Computed values

Within vdW-DF-cx, NbMnTe$_4$ (P2/m) is found to have an average DOS within approximately ±0.2 eV of the Fermi level of 0.575 states/eV per atom, a spin polarization near the Fermi level of 21.55 % and a maximum local spin moment of 3.623 Bohr magnetons.
Cu$_3$Al$_3$SiSe$_8$ (P-4) was studied in r2SCAN+SOC, where its V/N equals 22 A^3/atom.
Ca4NSbTe (Cmcm) was studied in DFT-PBEsol (remark: doubtful), where its static k value equals 19.
Within r2SCAN+D4, Cs$_2$LiAlCl$_6$ (Fm-3m) (at 0.5 gigapascals) (remark: without LO-TO splitting) is found to have an ω$_{max}$(Γ) of 336 cm^-1.
Within DFT (LDA), IrRh$_2$Al$_3$ (P4/mmm) is found to have a formation energy from the elements of -1.1 eV per atom.
Cu$_2$In$_2$Te$_3$S (C2) was studied in DFT-PBEsol, where its D$_{calc}$ equals 5.902 g/cc, its mean nearest-neighbour (NN) spacing equals 2.444 angstrom, its lattice constant a equals 13.43 angstrom, its lattice parameter b equals 5.999 angstrom, its c-axis lattice parameter equals 6.018 angstrom and its angle β between the conventional lattice vectors a and c equals 116.5 deg.
Within DFT (LDA), TlSb$_2$O$_4$Br (P4/mmm) is found to have a harmonic mean of the directional hole effective masses of 0.686 mₑ and an optical transition energy (median) of 5.207 eV.
Ca4RuIr3Ga2Si2 (Fmm2) was studied in DFT-r2SCAN, where its V/N equals 20 A^3/atom.
Within DFT-PBEsol, Pd$_6$HfSn (Fm-3m) is found to have a longitudinal sound speed in the polycrystalline material of 4.941 km s⁻¹, a transverse acoustic velocity v$_T$ in polycrystalline form of 2.589 km s⁻¹ and a Debye temperature (elastic) of 345.6 K.
Within MS-B86bl, CrMoNi$_8$ (P4/m) is found to have a formation energy from the elements of 0.0 eV per atom.
CsYBiH (P3m1) was studied in DFT-r2SCAN, where its V/N equals 39 A^3/atom.
Li2AgBiBr6 (R3) was studied in DFT-r2SCAN, where its D$_{calc}$ equals 4.880 g/cc, its mean nearest-neighbour (NN) spacing equals 2.733 angstrom, its lattice constant a equals 7.035 angstrom, its c-axis lattice parameter equals 19.30 angstrom and its average distance from the Br site to its 4 nearest neighbors equals 2.834 angstrom.